{"formula": "orthorhombic NdNiGe3", "sg": "Cmmm, no. 65", "xc": "r2SCAN", "electron-phonon resistivity at 300 K [μΩ·cm]": 31}